DFT results

Formula & Symmetry & Functional & Result \\
\hline
strontium ruthenium copper germanide Sr2RuCu3Ge4 & P-4m2, no. 115 & r2SCAN meta-GGA & average QTAIM charge of Sr 1.38 e; average QTAIM charge of Ru -0.53 e; average QTAIM charge of Cu -0.24 e; average QTAIM charge of Ge -0.38 e \\
potassium tin arsenide KSn3As3 & Pnma, no. 62 & r2SCAN+rVV10 & average QTAIM charge of K 0.79 e; average QTAIM charge of Sn 0.54 e; average QTAIM charge of As -0.81 e \\